According to r2SCAN+rVV10, LiCaPaS₄ (lithium calcium protactinium sulfide) (Imma) has a Li-site Vzz of -0.048 ×10²¹ V/m², a lithium electric field gradient (EFG) asymmetry parameter of 0.70, an abs(CQ) for Li of 0.047 MHz, a position of the highest-frequency peak in the lithium NQR spectrum of 0.025 MHz, a Ca-site Vzz of 1.22 ×10²¹ V/m² and a calcium electric field gradient (EFG) asymmetry parameter of 0.09. At the DFT-r2SCAN level, rubidium zinc phosphate (P2₁) shows an average Bader volume per Rb atom of 26.3 Å³, an average Bader volume per Zn atom of 10.9 Å³, an average Bader volume per P atom of 2.8 Å³ and an average Bader volume per O atom of 16.6 Å³. According to r2SCAN+U, K₃NiPd₂O₆ (potassium nickel palladium oxide) (C2/m) has a first-neighbor distance r(Pd–O) of 2.04 Å, a first-neighbor distance r(Ni–O) of 2.09 Å and a first-neighbor distance r(K–O) of 2.61 Å. At the r2SCAN+U level, BaHo₂NiO₅ (barium holmium nickel oxide) (Immm) shows a separation of the two highest valence bands in the VBM spin channel of 0.36 eV. According to DFT-r2SCAN, intermetallic Mg₂ZrZn (P4mm) has an abs(CQ) for Zn of 2.15 MHz and a position of the highest-frequency peak in the zinc NQR spectrum of 0.645 MHz. According to DFT-r2SCAN, BaInAlF₆ (barium indium aluminum fluoride) (P3m1) has a Pugh's ratio B/G of 2.49, a compressional wave velocity of 3.86 km s⁻¹, a sound velocity vT (shear mode) of 1.98 km s⁻¹, a mean sound speed of 2.21 km s⁻¹, a Debye temperature θD of 270 K and an amorphous limit of the lattice thermal conductivity of 0.73 W/m·K. At the DFT-r2SCAN level, AgPtF₆ (silver platinum fluoride) (P1̄) shows an elastic modulus c11 of 49.6 GPa, an elastic modulus c12 of 19.9 GPa, an elastic modulus c13 of 28.9 GPa, an elastic modulus c22 of 51.0 GPa, an elastic modulus c23 of 33.2 GPa and an elastic modulus c33 of 63.4 GPa. According to r2SCAN+U, InPuSn₂Br₈ (indium plutonium tin bromide) (P1̄) has a hull distance of 41 meV per atom and a calculated density of 4.58 g/cm³.